## NiFeB2 in I-4m2
PBE results
magnetic moment per atom: 0.28 μB/atom

## TaYO4 in P21
MACE-MPA-0 (machine-learned potential) results
wavenumber of the lowest-lying optical phonon at the Brillouin zone centre (negative if imaginary): 97.90 cm-1

## HfWN2 in P4/mmm
PET-OMat-S (machine-learned potential) results
mean atomic volume: 11.0 Å^3/atom

## VTiO3 in R-3
RPBE results
remark: not the ground state
magnetic moment per atom: 0.28 μB/atom